Calculated properties

hafnium zirconium niobium oxide HfZrNb₂O₈ [P2/m], uniaxial [010] strain of +1.5%
functional: DFT-PBE
longest Nb bond length in the first coordination shell: 2.190 angstrom
average transverse strain: -0.577 %